Computed values

Compound	Space group	System	Method	Remark	Result
tetragonal V2WRh	P4/mmm	cobalt on the rhodium site (Co_Rh), substitution level 1/8	r2SCAN	-	density of states within about 0.4 eV of the Fermi level 0.937 states/eV per atom; spin polarisation near the Fermi level 22.29 %; net spin moment of the cell 6.183 μB; largest spin moment on one atom 1.660 μB
RhCo5Ni4	P1	Cu substituting for Ni (site 2 of 4), 1 in 12	HSE06	doubtful: the cell isn't fully relaxed	density of states within about 0.4 eV of the Fermi level 0.273 states/eV per atom; spin polarisation near the Fermi level -23.32 %; net spin moment of the cell 43.64 μB; largest spin moment on one atom 2.338 μB
FeCoSb4	P2/m	(110) surface, 11.2 Å film	LDA	-	density of states within about 0.2 eV of the Fermi level 0.754 states/eV per atom; spin polarisation near the Fermi level -7.94 %; largest spin moment on one atom 0.828 μB
tetragonal BaSr2In3	P4/mmm	(110) surface, t_film = 8.6 Å	PBEsol	-	surface energy 0.58 J/m²
tetragonal Pb3SnSe2Te2	P4mm	neutral tellurium vacancy defect (Vac_Te) (next to 6 Pb), periodic cell with 32 atoms	HSE12	doubtful	net spin moment of the cell 0.500 μB; largest spin moment on one atom 0.112 μB
monoclinic SbSe2	C2/m	two-dimensional (2D) nanosheet, 1 ML	HSE12s	-	ionization potential 5.54 eV
tetragonal Ag2Cu2TiS4	I-42m	-	HSE06	-	computed widest gap near the Fermi level 2.492 eV; computed gap between filled and empty levels 2.492 eV
orthorhombic LaCo2AsN	Cmcm	(100) surface, t_film = 5.6 Å	PBEsol	-	surface energy 1.66 J/m²